DFT results

- tungsten hafnium tantalum carbide WHfTaC3 in No. 44: MS-B86bl density of states within about 0.2 eV of the Fermi energy 0.325 states/eV per atom
- intermetallic MnFe2Al3 in No. 123: PBEsol density 5.782 g cm⁻³, average nearest-neighbor distance 2.463 Å, a 2.847 Å, c-axis lattice parameter 8.769 Å, avg. NN distance at the Fe site (8 neighbors) 2.451 Å
- magnesium zinc telluride MgZn2Te3 in No. 115: PBEsol formation energy from the elements -0.53 eV per atom
- In2AlGaSbAs3 in No. 8: rSCAN (remark: doubtful: it includes the strain energy of another functional's geometry) formation energy from the elements -0.39 eV per atom